Formula, Symmetry, System, Method, Lowest optical phonon at the zone centre (negative if imaginary) [cm⁻¹]
Ag2Mg, "Cmcm, no. 63", at 4 GPa, EAM (force field), 73.87